r²SCAN predicts that Ba2AuIn3 in Cm, monoclinic (+1.5% biaxial strain in the (001) plane) has a distance from In to its farthest first-shell neighbor of 3.263 Å and a lattice strain Δd/d0 of the (001) planes of -1.260 %.
r²SCAN gives AgZn3InS5 in P1, triclinic (at 2 GPa) a distance from In to its farthest first-shell neighbor of 2.492 Å and a ΔV/V of -2.644 %.
HSE06 gives In2AlP2As in Cm, monoclinic (at 1.5 GPa) a distance from In to its farthest first-shell neighbor of 2.645 Å and a ΔV/V of -1.999 %.
r²SCAN predicts that In2Ga2AsP2Sb in P2, monoclinic (+1% biaxial strain in the (100) plane) has a distance from In to its farthest first-shell neighbor of 2.739 Å and a lattice strain Δd/d0 of the (100) planes of -0.990 %.
r²SCAN predicts that InAlPAs in Pmm2, orthorhombic has a distance from In to its farthest first-shell neighbor of 2.607 Å.
r²SCAN predicts that AgIn2NiBiSb in C2, monoclinic (at 2 GPa) has a distance from In to its farthest first-shell neighbor of 3.772 Å and a ΔV/V of -2.632 %.
r²SCAN predicts that ZnPt2In in Pmm2, orthorhombic (+0.5% biaxial strain in the (010) plane) has a distance from In to its farthest first-shell neighbor of 3.067 Å and a lattice strain Δd/d0 of the (010) planes of -0.531 %.
PBEsol predicts that InAl2PAs2 in Imm2, orthorhombic has a distance from In to its farthest first-shell neighbor of 2.630 Å.
r²SCAN gives InGaAl2P4 in Cm (-4.5% biaxial strain in the (001) plane) a distance from In to its farthest first-shell neighbor of 2.495 Å and a lattice strain Δd/d0 of the (001) planes of 3.744 %.
r²SCAN predicts that InAl2NP2 in Imm2, orthorhombic has a distance from In to its farthest first-shell neighbor of 2.533 Å.
r²SCAN gives AuInTe2 in P1, triclinic (+1.6% biaxial strain in the (001) plane) a distance from In to its farthest first-shell neighbor of 2.980 Å and a lattice strain Δd/d0 of the (001) planes of -1.258 %.
r²SCAN+D3(BJ) predicts that InGaSe2I2 in Cm, monoclinic (-1.5% biaxial strain in the (010) plane) has a distance from In to its farthest first-shell neighbor of 2.686 Å and a lattice strain Δd/d0 of the (010) planes of 0.503 %.
r²SCAN gives ordered InP0.8Sb0.2 in Imm2, orthorhombic (-2.4% biaxial strain in the (100) plane) a distance from In to its farthest first-shell neighbor of 2.762 Å and a lattice strain Δd/d0 of the (100) planes of 1.774 %.
r²SCAN gives InB3Sb2As2 in Amm2, orthorhombic (-4.5% biaxial strain in the (001) plane) a distance from In to its farthest first-shell neighbor of 2.641 Å and a lattice strain Δd/d0 of the (001) planes of 3.094 %.
r²SCAN gives CdInGaSe2Te2 in C2 (-2.4% uniaxial strain along [001]) a distance from In to its farthest first-shell neighbor of 2.796 Å and an average transverse strain of 0.854 %.
HSE06 gives In2O3 in C2/m, monoclinic (-3% uniaxial strain along [100]) a distance from In to its farthest first-shell neighbor of 2.474 Å and an average transverse strain of 1.358 %.